First-principles data

1. dissociation of adsorbed CH$_3$OH into adsorbed CH$_3$O and H on N(CH$_3$)$_2$-precovered Mo(321) (3.6 N(CH$_3$)$_2$ per nm²), in-plane cell area 1.11 nm²: harmonic transition-state theory on RPBE//rev-vdW-DF2 (remark: the reactant is unbound in this method, so this means little) log₁₀ of the forward rate constant k$_f$ (s⁻¹) at 200 °C 10.9, log₁₀ of the forward rate constant k$_f$ (s⁻¹) at 300 °C 11.2, log₁₀ of the forward rate constant k$_f$ (s⁻¹) at 400 °C 11.5
2. dissociation of adsorbed Co(CO)$_3$(NO) into adsorbed Co(CO)$_2$(NO) and CO on Si-terminated CoSi$_2$(111) with 8.1 preadsorbed H atoms per nm², in-plane cell area 1.12 nm²: harmonic transition-state theory on optB88-vdW//rev-vdW-DF2 (remark: the same calculation in rev-vdW-DF2 missed its lab check on clean surfaces' barriers; the layer rearranges into a lower form than its reference; counts from the reactant's rearranged layer; the top may be too high, as its layer is in a higher form than the reactant's; may be too fast, as any rise to the separated fragments isn't counted) log₁₀ of the forward rate constant k$_f$ (s⁻¹) at 200 °C 4.1, log₁₀ of the forward rate constant k$_f$ (s⁻¹) at 300 °C 5.4, log₁₀ of the forward rate constant k$_f$ (s⁻¹) at 400 °C 6.4
3. the reaction Ir(acac)3* → Ir(CH3C(O)CC(CH3)O)(acac)2* + H* on Ir(111) precovered with 11.2 Al per nm², 1.61 nm² cell, acac: acetylacetonate: harmonic transition-state theory on rev-vdW-DF2 (remark: this method missed its lab check on clean surfaces' barriers; the surface itself rearranges; the layer rearranges into a higher form than its reference, and a lower one may exist; the search may have missed a lower arrangement of the layer; may be too fast, as any rise to the separated fragments isn't counted) log₁₀ of the forward rate constant k$_f$ (s⁻¹) at 200 °C 0.9, log₁₀ of the forward rate constant k$_f$ (s⁻¹) at 300 °C 3.0, log₁₀ of the forward rate constant k$_f$ (s⁻¹) at 400 °C 4.6, base-10 logarithm of the reactive sticking coefficient at 300 °C 0.0
4. surface step Ru(chd)* + O* → Ru* + cyclo[CH(O)CH$_2$CH$_2$CHCHCH]* on the Ru(10$\bar{1}$1) surface, chd: 1,3-cyclohexadiene: harmonic transition-state theory on r2SCAN+rVV10//rev-vdW-DF2 (remark: the same calculation in rev-vdW-DF2 missed its lab check on barriers; an adsorbate's ring lies on the surface, and has nearly left its metal; the saddle is only one stage's, and another may be higher; DFT didn't follow the whole path) log₁₀(k$_1$/s⁻¹), forward step, per site with θ = 1 for each adsorbed reactant, T = 200 °C -9.4, log₁₀(k$_1$/s⁻¹), forward step, per site with θ = 1 for each adsorbed reactant, T = 300 °C -5.6, log₁₀(k$_1$/s⁻¹), forward step, per site with θ = 1 for each adsorbed reactant, T = 400 °C -2.9
5. the reaction Zr(C2H5)Br3* → ZrBr3* + C2H5* on Al-terminated D023-ZrAl3(110): harmonic transition-state theory on rev-vdW-DF2 (remark: this method missed its lab check on barriers) log₁₀ of the forward rate constant k$_f$ (s⁻¹) at 200 °C 8.1, log₁₀ of the forward rate constant k$_f$ (s⁻¹) at 300 °C 9.1, log₁₀ of the forward rate constant k$_f$ (s⁻¹) at 400 °C 9.8, base-10 logarithm of the per-site reverse rate constant in s⁻¹ at 300 °C and unit coverages 11.0
6. reaction N2H4* → 2 NH2* on Rh(111) precovered with 1.3 hfac per nm², 1.57 nm² cell, hfac: hexafluoroacetylacetonate: harmonic transition-state theory on r2SCAN+rVV10//rev-vdW-DF2 (remark: the same calculation in rev-vdW-DF2 missed its lab check on clean surfaces' barriers; the slab's lower magnetic state isn't used) log₁₀ of the forward rate constant k$_f$ (s⁻¹) at 200 °C 7.4, log₁₀ of the forward rate constant k$_f$ (s⁻¹) at 300 °C 8.5, log₁₀ of the forward rate constant k$_f$ (s⁻¹) at 400 °C 9.3, base-10 logarithm of the per-site reverse rate constant in s⁻¹ at 300 °C and unit coverages -3.2
7. reaction HfCp2N* → HfCp2* + N* on Hf/N-terminated HfN(100): harmonic transition-state theory on rev-vdW-DF2 (remark: this method missed its lab check on barriers; an adsorbate's ring lies on the surface, and has nearly left its metal; the barrier may be far too high, as the path may not begin at the reactant's lowest pose) log₁₀ of the forward rate constant k$_f$ (s⁻¹) at 200 °C -16.9, log₁₀ of the forward rate constant k$_f$ (s⁻¹) at 300 °C -11.8, log₁₀ of the forward rate constant k$_f$ (s⁻¹) at 400 °C -8.2
8. reaction SiH$_2$I$_2$* → SiHI$_2$* + H* on Ni-terminated δ-Ni$_2$Si(100) (axes b < a < c) precovered with 13.4 Si per nm², in-plane cell area 1.05 nm²: harmonic transition-state theory on optB88-vdW//rev-vdW-DF2 (remark: the same calculation in rev-vdW-DF2 missed its lab check on clean surfaces' barriers; the surface itself rearranges) log₁₀ of the forward rate constant k$_f$ (s⁻¹) at 200 °C 7.9, log₁₀ of the forward rate constant k$_f$ (s⁻¹) at 300 °C 8.7, log₁₀ of the forward rate constant k$_f$ (s⁻¹) at 400 °C 9.3, base-10 logarithm of the per-site reverse rate constant in s⁻¹ at 300 °C and unit coverages -2.4, base-10 logarithm of the reactive sticking coefficient at 300 °C -2.0
9. reaction Si2Cl6* → 2 SiCl3* on Ni/Si-terminated NiSi(111) precovered with 7.8 Ni per nm², in-plane cell area 1.16 nm²: harmonic transition-state theory on rev-vdW-DF2 (remark: this method missed its lab check on clean surfaces' barriers; an adsorbed state may be short-lived; the path may rise further; only an estimate, as no saddle converged; may be too fast, as any rise to the separated fragments isn't counted) log₁₀ of the forward rate constant k$_f$ (s⁻¹) at 200 °C 13.0, log₁₀ of the forward rate constant k$_f$ (s⁻¹) at 300 °C 12.8, log₁₀ of the forward rate constant k$_f$ (s⁻¹) at 400 °C 12.7
10. reaction Al(CH$_3$)$_3$Cl* + Cu* → Al(CH$_3$)$_2$Cl* + Cu(CH$_3$)* on Al/Cu-terminated θ-CuAl$_2$(101): harmonic transition-state theory on r2SCAN+rVV10//rev-vdW-DF2 (remark: the same calculation in rev-vdW-DF2 missed its lab check on barriers; the barrier may be too low, as DFT didn't follow the whole path; a lower minimum lies just before the saddle) log₁₀(k$_1$/s⁻¹), forward step, per site with θ = 1 for each adsorbed reactant, T = 200 °C 8.3, log₁₀(k$_1$/s⁻¹), forward step, per site with θ = 1 for each adsorbed reactant, T = 300 °C 9.0, log₁₀(k$_1$/s⁻¹), forward step, per site with θ = 1 for each adsorbed reactant, T = 400 °C 9.5
11. cleavage of surface-bound AlCl into adsorbed Al and Cl atoms on the Al-terminated (100) facet of NiAl: harmonic transition-state theory on rev-vdW-DF2 (remark: this method missed its lab check on barriers) log₁₀ of the forward rate constant k$_f$ (s⁻¹) at 200 °C 7.3, log₁₀ of the forward rate constant k$_f$ (s⁻¹) at 300 °C 8.2, log₁₀ of the forward rate constant k$_f$ (s⁻¹) at 400 °C 8.8, base-10 logarithm of the per-site reverse rate constant in s⁻¹ at 300 °C and unit coverages 5.9, base-10 logarithm of the reactive sticking coefficient at 300 °C 0.0
12. reaction Ti(N(CH3)2)Cl* → TiCl* + N(CH3)2* on Si/Ti-terminated C54-TiSi2(131) (axes a < b < c): harmonic transition-state theory on RPBE//rev-vdW-DF2 (remark: the saddle has no imaginary mode on a rigid slab) log₁₀ of the forward rate constant k$_f$ (s⁻¹) at 200 °C 0.1, log₁₀ of the forward rate constant k$_f$ (s⁻¹) at 300 °C 2.3, log₁₀ of the forward rate constant k$_f$ (s⁻¹) at 400 °C 3.9, base-10 logarithm of the per-site reverse rate constant in s⁻¹ at 300 °C and unit coverages 9.6
13. surface dissociation step Al(CH$_3$)$_2$ClF* + * → Al(CH$_3$)$_2$F* + Cl* on Al/Ru-terminated RuAl(110): harmonic transition-state theory on RPBE//rev-vdW-DF2 (remark: an adsorbate has partly split) log₁₀ of the forward rate constant k$_f$ (s⁻¹) at 200 °C 12.6, log₁₀ of the forward rate constant k$_f$ (s⁻¹) at 300 °C 12.6, log₁₀ of the forward rate constant k$_f$ (s⁻¹) at 400 °C 12.6
14. the reaction CH3NC(CH3)NCH2* → CH3NC(CH2)NCH2* + H* on Al/Cu-terminated η2-CuAl(001) (axes b < c < a): harmonic transition-state theory on r2SCAN+rVV10//rev-vdW-DF2 (remark: the same calculation in rev-vdW-DF2 missed its lab check on barriers) log₁₀ of the forward rate constant k$_f$ (s⁻¹) at 200 °C -2.7, log₁₀ of the forward rate constant k$_f$ (s⁻¹) at 300 °C 0.0, log₁₀ of the forward rate constant k$_f$ (s⁻¹) at 400 °C 1.9, base-10 logarithm of the per-site reverse rate constant in s⁻¹ at 300 °C and unit coverages 6.7, base-10 logarithm of the reactive sticking coefficient at 300 °C 0.0
15. reaction AlH2(iPr-amd)* → AlH2* + iPr-amd* on Co(0001), iPr-amd: N,N'-diisopropylacetamidinate: harmonic transition-state theory on r2SCAN+rVV10//rev-vdW-DF2 (remark: the same calculation in rev-vdW-DF2 missed its lab check on barriers; its magnetic state may differ from rev-vdW-DF2's; only an estimate, as no saddle converged; a reactant or product has no intact minimum; further bonds break past the saddle) log₁₀ of the forward rate constant k$_f$ (s⁻¹) at 200 °C -2.1, log₁₀ of the forward rate constant k$_f$ (s⁻¹) at 300 °C 0.3, log₁₀ of the forward rate constant k$_f$ (s⁻¹) at 400 °C 2.0, base-10 logarithm of the reactive sticking coefficient at 300 °C 0.0